DFT results

Task: estimate the DFT (LDA) result for ZnO (wurtzite, P6_3mc) (film orientation (0001), biaxial strain 0%, switching path: uniform, via layered hexagonal) (remark: the same calculation in r2SCAN+rVV10 missed its lab check; real films switch at far lower fields).
Answer: intrinsic coercive field from max. dE/dP along the path, forward switching 30.8 MV/cm and intrinsic coercive field from the maximum slope of the switching path, backward 30.7 MV/cm

Task: estimate the DFT (LDA) result for cation–anion codoped Pca2₁ ZrO2 (Sc on 6.25% of cation sites, F on 3.12% of anion sites) (zero stress, single Zr30Sc2O62F2 SQS, homogeneous polarization switching via the tetragonal phase) (remark: the same calculation in r2SCAN+rVV10 missed its lab check; real films switch at far lower fields).
Answer: intrinsic coercive field from max. dE/dP along the path, forward switching 11.6 MV/cm and intrinsic coercive field from the maximum slope of the switching path, backward 10.1 MV/cm

Task: estimate the r2SCAN+rVV10 result for polar orthorhombic (Pca21) Hf0.5Zr0.5O2 with Ge on 9.38% of the cation sites (stress-free, one quasi-random Zr15Hf14Ge3O64 cell, uniform polarization reversal with the polar and spacer layers swapping roles) (remark: this method missed its lab check; another path to the same state is lower; real films switch at far lower fields).
Answer: intrinsic coercive field from max. dE/dP along the path, forward switching 8.1 MV/cm and intrinsic coercive field from the maximum slope of the switching path, backward 8.8 MV/cm

Task: estimate the r2SCAN+rVV10 result for wurtzite-type GaN containing 8.33 at.% substitutional arsenic on an anion basis (zero stress, Ga48N44As4 supercell, homogeneous polarization switching via the layered hexagonal phase) (remark: this method missed its lab check; real films switch at far lower fields).
Answer: intrinsic coercive field from max. dE/dP along the path, forward switching 39.4 MV/cm and intrinsic coercive field from the maximum slope of the switching path, backward 39.4 MV/cm

Task: estimate the DFT (r2SCAN) result for wz-AlN with a cation-site Gd concentration of 33.3% (uniform switching path through layered-hexagonal, (0001) film, ε_biax = +3%, one quasirandom Al32Gd16N48 cell) (remark: the same calculation in r2SCAN+rVV10 missed its lab check; real films switch at far lower fields).
Answer: intrinsic coercive field from max. dE/dP along the path, forward switching 23.7 MV/cm and intrinsic coercive field from the maximum slope of the switching path, backward 24.2 MV/cm

Task: estimate the r2SCAN+rVV10 result for polar orthorhombic (Pca21) Hf0.5Zr0.5O2 with Gd on 6.25% of the cation sites and compensating vacancies on 1.56% of the O sites (ε = 0% (biaxial), (111) film, Hf15Zr15Gd2O63 SQS supercell, uniform P reversal along the tetragonal-mediated path) (remark: this method missed its lab check; real films switch at far lower fields).
Answer: intrinsic coercive field from max. dE/dP along the path, forward switching 10.8 MV/cm and intrinsic coercive field from the maximum slope of the switching path, backward 8.2 MV/cm

Q: What does r2SCAN+rVV10 give for wurtzite AlN with Zn on 12.5% of the cation sites and compensating vacancies on 4.17% of the N sites (stress-free, one quasi-random Al42Zn6N46 cell, uniform polarization reversal through the layered hexagonal structure) (remark: this method missed its lab check; real films switch at far lower fields)?
A: The intrinsic coercive field from max. dE/dP along the path, forward switching is 30.1 MV/cm and the intrinsic coercive field from the maximum slope of the switching path, backward is 28.5 MV/cm.

Task: estimate the r2SCAN+rVV10 result for Y-doped polar orthorhombic ZrO2 (Pca2₁) with Y on 6.25% of cation sites, compensating vacancies on 1.56% of O sites, and the dopants filling adjacent cation planes normal to b in turn (unstressed, Zr30Y2O63 simulation cell, uniform polarization switching through a tetragonal intermediate structure) (remark: this method missed its lab check; real films switch at far lower fields).
Answer: intrinsic coercive field from max. dE/dP along the path, forward switching 8.0 MV/cm and intrinsic coercive field from the maximum slope of the switching path, backward 6.1 MV/cm

Task: estimate the DFT (r2SCAN) result for wurtzite AlN co-doped with Zn (6.25% of cation sites) and Mo (2.08% of cation sites) (cell relaxed to zero stress, single Al44Zn3MoN48 SQS, all units switched together via the layered hexagonal phase) (remark: the same calculation in r2SCAN+rVV10 missed its lab check; real films switch at far lower fields).
Answer: intrinsic coercive field from max. dE/dP along the path, forward switching 28.6 MV/cm and intrinsic coercive field from the maximum slope of the switching path, backward 29.4 MV/cm

Q: What does r2SCAN+rVV10 give for Ca/W co-substituted Pca2₁ Hf0.5Zr0.5O2 (Ca on 6.25% of cation sites, W on 6.25% of cation sites) (fully relaxed at zero stress, one Hf14Zr14Ca2W2O64 special quasirandom structure, uniform switching path that exchanges the polar and spacer layers) (remark: this method missed its lab check; real films switch at far lower fields)?
A: The intrinsic coercive field from max. dE/dP along the path, forward switching is 8.9 MV/cm and the intrinsic coercive field from the maximum slope of the switching path, backward is 10.3 MV/cm.

Q: What does DFT (LDA) give for polar orthorhombic (Pca21) Hf0.5Zr0.5O2 with Lu on 6.25% of the cation sites and compensating vacancies on 1.56% of the O sites (fully relaxed at zero stress, one Hf15Zr15Lu2O63 special quasirandom structure, uniform switching path that exchanges the polar and spacer layers) (remark: the same calculation in r2SCAN+rVV10 missed its lab check; real films switch at far lower fields)?
A: The intrinsic coercive field from max. dE/dP along the path, forward switching is 9.9 MV/cm and the intrinsic coercive field from the maximum slope of the switching path, backward is 9.9 MV/cm.

Q: What does DFT (LDA) give for polar orthorhombic (Pca21) HfO2 ((101) film at +2% biaxial strain, uniform polarization reversal with the polar and spacer layers swapping roles) (remark: the same calculation in r2SCAN+rVV10 missed its lab check; another path to the same state is lower; real films switch at far lower fields)?
A: The intrinsic coercive field from max. dE/dP along the path, forward switching is 21.6 MV/cm and the intrinsic coercive field from the maximum slope of the switching path, backward is 21.6 MV/cm.

Task: estimate the DFT (PBEsol) result for cation–anion codoped Pca2₁ HfO2 (Y on 3.12% of cation sites, F on 1.56% of anion sites) (zero stress, single Hf31YO63F SQS, homogeneous polarization switching via Pbcm, O ions crossing the cation planes) (remark: the same calculation in r2SCAN+rVV10 missed its lab check; real films switch at far lower fields).
Answer: intrinsic coercive field from max. dE/dP along the path, forward switching 17.7 MV/cm and intrinsic coercive field from the maximum slope of the switching path, backward 17.6 MV/cm

Task: estimate the DFT (LDA) result for Sn-doped polar orthorhombic (Pca2_1) ZrO2 with Sn on 6.25% of the cation sites and uncompensated vacancies on 3.12% of the O sites (fully relaxed at zero stress, one Zr30Sn2O62 special quasirandom structure, uniform switching path that exchanges the polar and spacer layers) (remark: the same calculation in r2SCAN+rVV10 missed its lab check; real films switch at far lower fields).
Answer: intrinsic coercive field from max. dE/dP along the path, forward switching 8.2 MV/cm and intrinsic coercive field from the maximum slope of the switching path, backward 3.8 MV/cm

Q: What does r2SCAN+rVV10 give for polar orthorhombic (Pca21) Hf0.5Zr0.5O2 with La on 6.25% of the cation sites and compensating vacancies on 1.56% of the O sites (ε = -3% (biaxial), (001) film, Hf15Zr15La2O63 SQS supercell, uniform P reversal along the tetragonal-mediated path) (remark: this method missed its lab check; the tetragonal structure is distorted; real films switch at far lower fields)?
A: The intrinsic coercive field from max. dE/dP along the path, forward switching is 20.7 MV/cm and the intrinsic coercive field from the maximum slope of the switching path, backward is 13.9 MV/cm.

Q: What does DFT (PBEsol) give for polar orthorhombic (Pca21) HfO2 with Al on 6.25% of the cation sites and compensating vacancies on 1.56% of the O sites, with the dopants filling adjacent cation planes in turn, normal to the polar phase's b axis (stress-free, Hf30Al2O63 cell, uniform polarization reversal with the polar and spacer layers swapping roles) (remark: the same calculation in r2SCAN+rVV10 missed its lab check; another path to the same state is lower; real films switch at far lower fields)?
A: The intrinsic coercive field from max. dE/dP along the path, forward switching is 13.2 MV/cm and the intrinsic coercive field from the maximum slope of the switching path, backward is 11.0 MV/cm.

Q: What does DFT (LDA) give for polar orthorhombic (Pca21) Hf0.5Zr0.5O2 with Ca on 3.12% of the cation sites and compensating vacancies on 1.56% of the O sites ((001) epitaxial film, biaxial strain of +1%, alloy modelled by one Zr16Hf15CaO63 SQS, spatially uniform switching where the spacer layers turn polar and the polar layers turn into spacers) (remark: the same calculation in r2SCAN+rVV10 missed its lab check; real films switch at far lower fields)?
A: The intrinsic coercive field from max. dE/dP along the path, forward switching is 28.1 MV/cm and the intrinsic coercive field from the maximum slope of the switching path, backward is 22.4 MV/cm.

Q: What does DFT (LDA) give for polar orthorhombic (Pca21) Hf0.5Zr0.5O2 with In on 12.5% of the cation sites and compensating vacancies on 3.12% of the O sites (zero stress, single Hf14Zr14In4O62 SQS, homogeneous polarization switching via Pbcm, O ions crossing the cation planes) (remark: the same calculation in r2SCAN+rVV10 missed its lab check; real films switch at far lower fields)?
A: The intrinsic coercive field from max. dE/dP along the path, forward switching is 18.8 MV/cm and the intrinsic coercive field from the maximum slope of the switching path, backward is 20.0 MV/cm.

Q: What does DFT (LDA) give for wurtzite Al0.83Sc0.17N with Y on 2.08% of the cation sites (stress-free, one quasi-random Al39Sc8YN48 cell, uniform polarization reversal through the layered hexagonal structure) (remark: the same calculation in r2SCAN+rVV10 missed its lab check; real films switch at far lower fields)?
A: The intrinsic coercive field from max. dE/dP along the path, forward switching is 16.8 MV/cm and the intrinsic coercive field from the maximum slope of the switching path, backward is 17.1 MV/cm.

Task: estimate the r2SCAN+rVV10 result for Hf0.5Zr0.5O2 (polar orthorhombic, Pca2_1) co-doped with Gd on 12.5% and Ti on 6.25% of cation sites, with charge-compensating vacancies on 3.12% of the O sublattice (zero stress, single Hf13Zr13Gd4Ti2O62 SQS, homogeneous polarization switching via Pbcm, O ions crossing the cation planes) (remark: this method missed its lab check; the polar phase is strongly distorted; real films switch at far lower fields).
Answer: intrinsic coercive field from max. dE/dP along the path, forward switching 15.9 MV/cm and intrinsic coercive field from the maximum slope of the switching path, backward 22.1 MV/cm

Q: What does DFT (PBEsol) give for wz-Al0.67Sc0.33N with a cation-site In concentration of 4.17% (cell relaxed to zero stress, single Al30Sc16In2N48 SQS, all units switched together via the layered hexagonal phase) (remark: the same calculation in r2SCAN+rVV10 missed its lab check; real films switch at far lower fields)?
A: The intrinsic coercive field from max. dE/dP along the path, forward switching is 9.7 MV/cm and the intrinsic coercive field from the maximum slope of the switching path, backward is 10.1 MV/cm.

Task: estimate the r2SCAN+rVV10 result for Hf0.5Zr0.5O2 (polar orthorhombic, Pca2_1) co-doped with Al on 6.25% and Ge on 3.12% of cation sites, with charge-compensating vacancies on 1.56% of the O sublattice (zero stress, single Zr15Hf14Al2GeO63 SQS, homogeneous polarization switching via the tetragonal phase) (remark: this method missed its lab check; the tetragonal structure is distorted; real films switch at far lower fields).
Answer: intrinsic coercive field from max. dE/dP along the path, forward switching 12.7 MV/cm and intrinsic coercive field from the maximum slope of the switching path, backward 6.0 MV/cm

Q: What does DFT (LDA) give for wz-AlN with a cation-site B concentration of 25% (cell relaxed to zero stress, single Al36B12N48 SQS, all units switched together via the layered hexagonal phase) (remark: the same calculation in r2SCAN+rVV10 missed its lab check; real films switch at far lower fields)?
A: The intrinsic coercive field from max. dE/dP along the path, forward switching is 30.0 MV/cm and the intrinsic coercive field from the maximum slope of the switching path, backward is 32.9 MV/cm.

Q: What does DFT (r2SCAN) give for wz-ZnO with a cation-site Mg concentration of 50% (uniform switching path through layered-hexagonal, (0001) film, ε_biax = -3%, one quasirandom Zn24Mg24O48 cell) (remark: the same calculation in r2SCAN+rVV10 missed its lab check; real films switch at far lower fields)?
A: The intrinsic coercive field from max. dE/dP along the path, forward switching is 43.8 MV/cm and the intrinsic coercive field from the maximum slope of the switching path, backward is 43.6 MV/cm.

Q: What does DFT (r2SCAN) give for O-doped wurtzite Al0.75Sc0.25N with O on 6.25% of anion sites and charge-compensating vacancies on 2.08% of cation sites (cell relaxed to zero stress, single Al35Sc12N45O3 SQS, all units switched together via the layered hexagonal phase) (remark: the same calculation in r2SCAN+rVV10 missed its lab check; real films switch at far lower fields)?
A: The intrinsic coercive field from max. dE/dP along the path, forward switching is 20.5 MV/cm and the intrinsic coercive field from the maximum slope of the switching path, backward is 18.3 MV/cm.

Q: What does DFT (r2SCAN) give for Pca2₁ Hf0.5Zr0.5O2 ((111) epitaxial film, biaxial strain of +3%, alloy modelled by one Hf16Zr16O64 SQS, spatially uniform switching where the spacer layers turn polar and the polar layers turn into spacers) (remark: the same calculation in r2SCAN+rVV10 missed its lab check; another path to the same state is lower; real films switch at far lower fields)?
A: The intrinsic coercive field from max. dE/dP along the path, forward switching is 8.5 MV/cm and the intrinsic coercive field from the maximum slope of the switching path, backward is 8.3 MV/cm.

Q: What does DFT (LDA) give for wz-GaN with a cation-site Sc concentration of 41.7% (uniform switching path through layered-hexagonal, (0001) film, ε_biax = +2%, one quasirandom Ga28Sc20N48 cell) (remark: the same calculation in r2SCAN+rVV10 missed its lab check; real films switch at far lower fields)?
A: The intrinsic coercive field from max. dE/dP along the path, forward switching is 13.8 MV/cm and the intrinsic coercive field from the maximum slope of the switching path, backward is 13.9 MV/cm.

Task: estimate the r2SCAN+rVV10 result for polar orthorhombic (Pca21) Hf0.5Zr0.5O2 with Ca on 3.12% of the cation sites and compensating vacancies on 1.56% of the O sites (stress-free, one quasi-random Zr16Hf15CaO63 cell, uniform polarization reversal with oxygen crossing the cation planes, through Pbcm) (remark: this method missed its lab check; real films switch at far lower fields).
Answer: intrinsic coercive field from max. dE/dP along the path, forward switching 16.6 MV/cm and intrinsic coercive field from the maximum slope of the switching path, backward 16.6 MV/cm

Q: What does DFT (LDA) give for polar orthorhombic (Pca21) Hf0.5Zr0.5O2 with Yb on 6.25% of the cation sites and compensating vacancies on 1.56% of the O sites (zero stress, single Hf15Zr15Yb2O63 SQS, homogeneous polarization switching via Pbcm, O ions crossing the cation planes) (remark: the same calculation in r2SCAN+rVV10 missed its lab check; real films switch at far lower fields)?
A: The intrinsic coercive field from max. dE/dP along the path, forward switching is 18.4 MV/cm and the intrinsic coercive field from the maximum slope of the switching path, backward is 16.5 MV/cm.

Task: estimate the DFT (LDA) result for wz-Al0.75Sc0.25N with a cation-site Y concentration of 16.7% (uniform switching path through layered-hexagonal, (0001) film, ε_biax = -2%, one quasirandom Al28Sc12Y8N48 cell) (remark: the same calculation in r2SCAN+rVV10 missed its lab check; real films switch at far lower fields).
Answer: intrinsic coercive field from max. dE/dP along the path, forward switching 33.6 MV/cm and intrinsic coercive field from the maximum slope of the switching path, backward 33.8 MV/cm

Q: What does DFT (r2SCAN) give for Si-substituted Pca2₁ Hf0.5Zr0.5O2, 3.12% of cation sites (zero stress, single Zr16Hf15SiO64 SQS, homogeneous polarization switching via the tetragonal phase) (remark: the same calculation in r2SCAN+rVV10 missed its lab check; real films switch at far lower fields)?
A: The intrinsic coercive field from max. dE/dP along the path, forward switching is 8.9 MV/cm and the intrinsic coercive field from the maximum slope of the switching path, backward is 7.9 MV/cm.

Task: estimate the r2SCAN+rVV10 result for polar orthorhombic (Pca21) ZrO2 with Y on 3.12% of the cation sites and Nb on 3.12% of the cation sites (stress-free, one quasi-random Zr30YNbO64 cell, uniform polarization reversal through the tetragonal structure) (remark: this method missed its lab check; real films switch at far lower fields).
Answer: intrinsic coercive field from max. dE/dP along the path, forward switching 10.0 MV/cm and intrinsic coercive field from the maximum slope of the switching path, backward 10.0 MV/cm